According to hybrid DFT (HSE06), the (0001) surface of trigonal Te (P3221) (13.9 Å film) has a work function of 4.78 eV. In the lab, Te (A8, P3121) shows a work function of 4.76 eV (photoelectric).
At the DFT-LDA level, a (11-20)-oriented rhombohedral CdSiCTe surface (No. 160) (3.9 Å thick) (remark: doubtful: it includes the strain energy of another functional's geometry) shows a surface energy of 0.50 J/m².
According to DFT (PBEsol), monoclinic VMn2PO7 (No. 8) has a formation energy of -2.06 eV per atom.
According to DFT (r2SCAN), a (100)-oriented tetragonal ordered CdS0.4Se0.4Te0.2 surface (No. 119) (8.6 Å thick) has a mean distance to the nearest neighbour of 2.577 Å, a distance between the film's outermost nuclei of 7.328 Å and a shortest distance between two atoms of 2.497 Å.
At the DFT (PBE) level, a (11-20)-oriented trigonal ordered Si0.5Ge0.5 surface (No. 156) (6.0 Å slab, dangling bonds saturated with H) shows a surface energy relative to the bulk and H2 molecules of 0.220 J/m².
At the PBE+D3(BJ) level, a sheet of MgSn2O3 (C2/m) (2 layers) shows an electron effective mass of 0.91 electron masses.
According to HSE06@PBE, a (100)-oriented tetragonal Al2GaAs3 surface (No. 119) (4.0 Å thick) has a theoretical band gap of 2.46 eV.
At the DFT (PBEsol) level, Ga substituting for Si in MnP-type NiSi (Pnma) (1 in 16) shows a density of states within about 0.4 eV of the Fermi level of 0.263 states/eV per atom.
At the TPSS level, N incorporated on the O sublattice (next to 3 Al and 1 Mg) in cubic ordered Mg0.5Zn0.5Al2O4 (No. 216) (12.5% N doping) shows a net spin moment of the cell of 1 μB and a largest spin moment on one atom of 0.551 μB.
At the MACE-MPA-0+D3(BJ) (machine-learned potential) level, tetragonal TlCsClI (No. 99) shows a volume of 45.3 Å³ per atom.
According to DFT (PBE), N incorporated on the O sublattice in stishovite (SiO2) (No. 136) (25% N doping) has a net spin moment of the cell of 0.995 μB.
At the PET-OMAD-S+D3(BJ) (machine-learned potential) level, a neutral Hf-on-Ti antisite in HfTiO4 (P-421m) (24-atom cell, from the pure elements) shows a formation energy of -1.24 eV.
At the DFT (PBEsol) level, tetragonal ordered ZnSi0.5Ge0.5As2 (No. 82) (remark: doubtful) shows an electron effective mass of 0.05 electron masses.
According to DFT (PBE), a (100)-oriented monoclinic HgZn2Mg3O6 surface (No. 5) (9.8 Å thick) has an electron affinity of 4.62 eV.
According to DFT (PBEsol), a neutral Cu vacancy in RuCuAl4 (I422) (24-atom cell, from the pure elements) has a formation energy of 1.17 eV.
According to DFT (PBE), a (11-20)-oriented rhombohedral TaScBa2S6 surface (No. 148) (10.6 Å thick) has a mean distance to the nearest neighbour of 2.535 Å, a distance between the film's outermost nuclei of 9.900 Å and a shortest distance between two atoms of 2.286 Å.
According to DFT (PBEsol), a (010)-oriented monoclinic Si2CGe surface (No. 8) (6.8 Å thick) has a surface energy of 1.20 J/m².
At the hybrid DFT (HSE06) level, a (11-20)-oriented rhombohedral ordered AlP0.4As0.6 surface (No. 160) (5.9 Å thick) shows an electron affinity of 4.87 eV.
At the DFT (PBEsol) level, vanadium incorporated on the Nb sublattice in trigonal NbSi3C4 (No. 156) (1/4 substitution) shows a substitution energy of -0.35 eV.
According to DFT (r2SCAN), the (100) surface of SnPbSeTe (P4/nmm) (8.8 Å film) has an electron affinity of 3.73 eV.
According to DFT (PBE), Hf3TiN4 (Pmm2) has a lattice constant a of 3.108 Å, a lattice constant b of 5.373 Å and a lattice constant c of 5.374 Å.
According to DFT (r2SCAN), the (11-20) surface of Ga3AlAs4 (R3m) (10.0 Å film) has an ionization energy of 5.27 eV.
At the DFT (PBEsol) level, a (110)-oriented fluorite-type In2Au surface (11.6 Å thick) (remark: doubtful) shows a density of states within about 0.2 eV of the Fermi level of 0.403 states/eV per atom.
According to DFT (PBEsol), B incorporated on the C sublattice (site 1 of 4) in trigonal ordered Ge0.5Si2Sn0.5C2 (No. 156) (1/12 substitution) (remark: doubtful: it includes the strain energy of another functional's geometry) has a substitution energy of -0.16 eV.
At the WC level, As incorporated on the Si sublattice in cubic NiCo3Si8 (No. 221) (1/16 substitution) (remark: doubtful: it includes the strain energy of another functional's geometry) shows a substitution energy of 0.87 eV.
At the DFT (PBE) level, tetragonal InLiCs2Cl4 (No. 99) shows a theoretical widest gap near the Fermi level of 2.982 eV and a theoretical gap between filled and empty levels of 2.982 eV.
According to DFT (PBEsol), a (11-20)-oriented hexagonal LuCsS2 surface (No. 194) (7.9 Å thick) has a surface energy of 0.54 J/m².
According to LAK, an isolated sheet of orthorhombic BN (No. 42) (1 monolayer) (remark: doubtful: it includes the strain energy of another functional's geometry) has a cleavage energy of 0.16 J/m².
At the PBE+D3(BJ) level, an isolated sheet of trigonal ordered In0.5Ga0.5Se (No. 164) (4-layer stack) shows an ionization energy of 5.45 eV.
At the DFT (r2SCAN) level, the (001) face of VO2(R) (4.3 Å thick) shows an ionization energy of 5.35 eV.
According to rev-vdW-DF2, ZrTaC2 (P4/mmm) has a density of states within about 0.4 eV of the Fermi level of 0.265 states/eV per atom.
According to DFT (PBEsol), a (110)-oriented tetragonal TaTiC2 surface (No. 123) (4.4 Å thick) has a surface energy of 2.06 J/m².